Computed values

- pristine rhodium (111) substrate, Cl atom (bonded to W, and to Rh of the surface) of intact adsorbed WOCl4, adsorbed at a surface density of 1.01 × 10¹⁴ per cm²: r²SCAN+rVV10 (remark: partly dissociated, with a bond stretched by over 18%; at best metastable, as a reacted form is lower) bond length Cl-W 2.35 Å, bond length Cl-Rh (to the surface) 2.39 Å, height above the adsorbate-free surface's top heavy atom 2.5 Å